At the DFT-LDA level, ordered CaAl2Se0.5S3.5 (Pm) shows an orientationally averaged effective hole mass (harmonic average) of 0.730 mₑ.